Formula  Space group  System  observed  Functional  E_f [eV per atom]
Ca2La2NiO8  P21/c  -  -  r2SCAN  -2.67
AgMg3PdP3O12  C2/c  -  -  r²SCAN+rVV10  -2.41
ZnV7O16  P-4  -  -  r²SCAN+U  -2.30
Hg2Ag7  P-3m1  -  -  r2SCAN  0.04
KNaNb2O6  Amm2  -  -  r2SCAN  -2.75
TiTaO7P  Pc  -  -  r2SCAN  -2.91
BiCu2SbS4  P3m1  -  -  r²SCAN+D4  -0.29
In2CdGeN4  I-42m  -  -  HSE06+D3  -0.04
RhCo2W  Cmcm  -  -  r2SCAN  -0.04
Al4Hg2Ti5  I4/mmm  -  -  r2SCAN  -0.32
Ni4MgSr  F-43m  -  -  r2SCAN  0.02
Bi4Nb5  I4/m  -  -  r2SCAN  -0.04
Nd4Si2O7Te2Se  I41/amd  -  -  r2SCAN  -2.95
InMn2N  I4/mmm  -  -  r2SCAN  -0.36
NiAgO2  P1  -  -  r2SCAN  -0.72
CrGdAs30Te16Se32  Cm  -  -  r²SCAN+rVV10  -0.16
ZrNa2O3  C2/c  -  -  r2SCAN  -2.81
WNb3S8  Pm  -  -  r²SCAN+rVV10  -1.11
Be3Sb2  Ia-3  spin-unpolarized  -  r2SCAN  0.26
SnHfCa3O7  Cc  -  -  r2SCAN  -3.09
HfO2  P42/nmc  -  HfO2 (phase not stated): formation enthalpy -1136 kJ/mol  HSE06  -3.59
HgLi2SiO4  I-42m  -  -  r2SCAN  -2.13
ZrInAgF8  P-1  -  -  HSE06  -2.93
Ag2MoO5  C2/c  -  -  r²SCAN+U  -1.00